When a Rh interstitial (Rh_i) in 4H-silicon carbide (most stable geometry for each charge state) is calculated with DD-r2SCAN (remark: not checked against measurements), the lowest eigenvalue of the elastic dipole tensor in charge state -1, with the Fermi level at the VBM (positive for lattice expansion) is 23.4 eV, the P2 (principal elastic dipole components ordered P1 ≤ P2 ≤ P3, positive = expansive), q = -1, EF = E_VBM is 23.4 eV and the elastic dipole tensor, max. principal value (q = -1, EF at VBM, > 0 for expansion) is 28.0 eV.

When the reaction OH(surface) + HCl(g) → Cl(surface) + H2O(g) on hydroxylated anatase TiO2(001), with 4.7 terminal OH per nm², after replacing 1.6 OH per nm² by Cl (in-plane supercell area: 1.28 nm2) is calculated with r2SCAN+rVV10 (remark: not checked against measurements), the avg. reaction energy, zero to current coverage is -0.05 eV and the mean energy of reaction for raising the coverage from 0.8 per nm² to this value is -0.01 eV.

We ran PBEsol ΔSCF on r2SCAN+rVV10 geometries on a C atom (in C3H9Si; bonded to 3 H and Si; one of 3 alike) of the adsorbed product of the step Si-H* + SiMe3(NMe2) → Si-SiMe3* + HNMe2 on Si(111) with a full monolayer of H, one bound to each top Si atom (surface coverage 0.87 nm⁻²) (remark: its lab check passed, but had no case like this; the product may have lower forms) and found that its carbon 1s ionisation energy referred to the adsorbate-free surface's vacuum level after calibration against a single measured line is 288.76 eV.

When the reaction 1/2 H2(g) → H(surface) on clean Al(110) surface after uptake of 4.4 H atoms/nm² (in-plane supercell area: 0.90 nm2) is calculated with rev-vdW-DF2//r2SCAN+rVV10 (remark: r2SCAN+rVV10 missed its lab check; a rebuilt layer, which a real surface needn't reach), the avg. reaction energy, zero to current coverage is 0.03 eV and the mean energy of reaction for raising the coverage from 2.2 per nm² to this value is 0.00 eV.